Computed values

Compound	Symmetry	System	Method	Remark	Result	lab value
GaCCl	#164	-	MACE-MPA-0 (machine-learned potential)	doubtful: it includes the strain energy of another functional's geometry	E_f -0.14 eV per atom	-
Mo7TiN8	#156	neutral V_{N} center (site 2 of 4), 32-atom simulation cell, with respect to the elemental phases	PET-MAD-S 1.6 (machine-learned potential)	-	E_form 2.20 eV	-
CoPtNi	I4mm	-	DFT-PBEsol	-	softest optical mode frequency at q = 0 (negative if unstable) 138.2 cm^-1	-
Sn2ZrCu2Ca (11-20)	#160	slab thickness = 9.0 Å	DFT-PBE	-	average nearest-neighbor distance ⟨dNN⟩ 2.690 Å; geometric slab thickness excluding atomic radii 7.193 Å; closest atom–atom distance 2.603 Å	-
Cu2Co3 (001)	#71	slab thickness = 18.2 Å	DFT-PBE	-	net spin moment 0.97 μB/atom	-
NbScB4	#47	S_{B} center (site 2 of 2), on 1 of 16 sublattice sites	DFT-PBE	-	density of states N(E) averaged over approximately EF ± 0.4 eV 0.266 states/eV per atom	-
Ga8Te3Se3S2	#6	neutral V_{Te} center (site 2 of 3), 32-atom simulation cell, with respect to the elemental phases	DFT (LDA)	doubtful: it includes the strain energy of another functional's geometry	E_form 2.41 eV	-
SiSn	#44	neutral Sn_{Si} center, 32 atoms/cell	DFT-PBE	doubtful	maximum host-atom displacement Δr_max 0.212 Å	-
InSc3YN5 (110)	#107	slab thickness = 9.2 Å	DFT-PBE	-	electron affinity (EA) 2.79 eV	-
InYN2 (110)	#123	slab thickness = 9.5 Å	DFT-PBEsol	doubtful	density of states N(E) averaged over approximately EF ± 0.2 eV 0.054 states/eV per atom	-
Cu3Ba2LuO6 (101)	#123	slab thickness = 3.6 Å	r2SCAN+D4	-	density of states N(E) averaged over approximately EF ± 0.2 eV 1.067 states/eV per atom	-
SnMn3 (0001)	#194	slab thickness = 4.3 Å	DFT (r2SCAN)	-	calculated E_gap 0.00 eV	bulk SnMn3 (P63/mmc): band gap = 0 eV (a metal, no gap)
pyrite-type PtBi2	Pa-3	(001) surface, 10.1 Å film	DFT (r2SCAN)	doubtful: it includes the strain energy of another functional's geometry	surface energy σ 0.59 J m-2	-
YCeNa2Se4	#12	-	DFT (r2SCAN)	-	max. atomic spin moment ms 0.979 μB	-
InAgAu3 (11-20)	#156	slab thickness = 9.2 Å	PET-OMAD-S (machine-learned potential)	-	surface energy σ 0.83 J m-2	-
AlSc3N4 (100)	#139	slab thickness = 4.4 Å	DFT-PBEsol	-	average nearest-neighbor distance ⟨dNN⟩ 2.050 Å; geometric slab thickness excluding atomic radii 2.437 Å; closest atom–atom distance 1.978 Å	-
Ga3AlP2As2	R3m	(11-20) surface, 9.8 Å film	DFT-PBEsol	-	surface energy σ 0.79 J m-2	-
AlInCO	#156	-	DFT-PBEsol	-	softest optical mode frequency at q = 0 (negative if unstable) 123.1 cm^-1	-
AlIn5AsNSb4	#6	-	hybrid DFT (HSE06)	doubtful: the step to a band edge, which was taken from another method's bands, may not hold here	calculated E_gap 0.00 eV	-
TaSnSe4	P2/m	sheet, 2 layers	PBE+D3(BJ)	-	density of states N(E) averaged over approximately EF ± 0.2 eV 0.401 states/eV per atom	-
niobium diselenide	-	neutral V_{Nb} center in a sheet, +2.4% in-plane biaxial strain, 36-atom supercell	DFT-PBE	doubtful	density of states N(E) averaged over approximately EF ± 0.4 eV 0.705 states/eV per atom	-
Sn2SSe3	Pm	sheet, 3 layers	rev-vdW-DF2	doubtful	ionization potential (IP) 6.25 eV	-
PbGe2	P-6m2	-	PET-OMat-S (machine-learned potential)	-	cell volume per atom 30.2 Å³/atom	-
ZnCd2Te3 (100)	#119	slab thickness = 4.5 Å	DFT-PBEsol	-	calculated direct gap Eg,dir 1.985 eV	-
ThAgPO	-	(100) film, about 8 Å thick (on the ordered crystal's own axes)	DFT (LDA)	-	calculated E_gap 0.00 eV	-
berndtite (tin(IV) sulfide)	#164	2D sheet, 4 ML	DFT (LDA)	-	calculated E_gap 1.22 eV	SnS2 (P-3m1): band gap = 2.27 eV (monolayer)
Y2CsCAs	#99	N_{C} center, on 1 of 6 sublattice sites	DFT-PBEsol	-	a-axis length 4.729 Å; cell parameter along the c axis 7.420 Å; average distance from the impurity site to the 4 nearest atoms 2.386 Å; relative variation of the volume per atom -1.249 %	-
CdAl2	Immm	-	DFT-PBEsol	-	a-axis length 2.880 Å; lattice constant b 4.171 Å; cell parameter along the c axis 9.150 Å; density 5.027 g/cm³; average nearest-neighbor distance ⟨dNN⟩ 2.880 Å; closest atom–atom distance 2.880 Å	-
dimolybdenum nitride (10-11)	#166	slab thickness = 12.3 Å	DFT-PBEsol	-	density of states N(E) averaged over approximately EF ± 0.2 eV 0.625 states/eV per atom	-
half-Heusler PtTiGe (110)	-	slab thickness = 10.5 Å	DFT-PBE	-	ionization potential (IP) 4.22 eV	-
Zn2Mg3O5	#12	-	DFT (LDA)	doubtful	directional harmonic mean hole mass ⟨1/mh*⟩⁻¹ 0.972 m_0	-
hafnium orthosilicate	#216	Ag_{Si} center, on 1 of 4 sublattice sites	DFT-PBE	-	average distance from the impurity site to the 4 nearest atoms 1.960 Å	-